Crystal	Case	Functional	Remark	Result
ScGa on Ge(110)	-	r2SCAN with HSE06 band edges	this method failed its lab check	electron barrier 0.37 eV; hole barrier 0.29 eV
junction between ZnSe1−xTex (x = 0.875) and MgS0.5Se0.0625Te0.4375, pseudomorphic on ZnSe0.125Te0.875(001)	-	HSE06+SOC	-	electron barrier from the first layer into the second 0.146 eV; hole barrier from the first layer into the second 0.876 eV; theoretical first layer's gap 1.898 eV; theoretical second layer's gap 2.920 eV
Co(0001) on HfO2(110) (polar orthorhombic hafnia structure)	-	r2SCAN+rVV10 with HSE06 band edges	-	electron barrier 2.85 eV
Be(0001)/YB6(111)	-	r2SCAN+rVV10	-	work of separation 2.46 J/m²; work of adhesion (at most twice the metal's surface energy) 2.46 J/m²; contact angle 77 degrees; spacing 1.64 Å
PdSe2/PtSSe heterobilayer	-	r2SCAN+rVV10	-	binding energy 15.46 meV/Å²; spacing 3.276 Å; interface dipole -0.007 eV
triclinic HfZrO4(001) [baddeleyite (001)]/zinc-blende BN(100) heterointerface	-	r2SCAN+rVV10 with HSE06 band edges	-	valence offset (film less substrate) -1.55 eV; conduction offset (film less substrate) -1.97 eV
Pd(001)/Y2O3(110)	-	r2SCAN+rVV10 with HSE06 band edges	-	electron barrier 2.84 eV
Ir3Zn/a-Al2O3 interface	-	r2SCAN with HSE06 band edges	a learned potential made the glass; doubtful	hole barrier 4.041 eV
R3m GeTe(11-20) on P4/nmm PbClF(001)	-	r2SCAN+rVV10	-	work of separation 0.23 J/m²; shortest distance across 3.57 Å; interface dipole -0.03 eV
Zr2Si on Si(001), with segregated S	-	r²SCAN	-	interface energy 0.41 J/m²
Fddd TiSi2(111) on P42/mnm TiO2(100)	-	r2SCAN+rVV10	this method failed a lab check: work of separation	work of separation 0.99 J/m²
Bi substituting for N at the Al0.25Ga0.75N/GaN(0001) heterointerface	sheet concentration of 2.85×10¹⁴ atoms/cm²	HSE06	-	segregation energy (from the interior of GaN) -0.02 eV; segregation energy (from the interior of Al0.25Ga0.75N) -0.42 eV; partition energy (inside Al0.25Ga0.75N less inside GaN) 0.39 eV